Computed values

r2SCAN gives Ba2NiPdIn4 [Amm2] an electric field gradient (EFG) Vzz at nickel nuclei of -2.50 ×10²¹ V/m², a quadrupole asymmetry parameter for nickel of 0.53, a Ni NQCC (absolute value) of 9.79 MHz, a Ni NQR frequency ν_NQR (highest line) of 5.11 MHz, an electric field gradient (EFG) Vzz at palladium nuclei of 7.47 ×10²¹ V/m² and a quadrupole asymmetry parameter for palladium of 0.01.